First-principles data

Calculations on orthorhombic RbLaSi4 (Pmmm, orthorhombic) with LDA yield a calculated bandgap energy of 0.00 eV.
With PBE+D3(BJ), we obtain for Pt4SSe4Te3 (Cm) (+3.6% biaxial strain in the (001) plane) a calculated bandgap energy of 0.00 eV.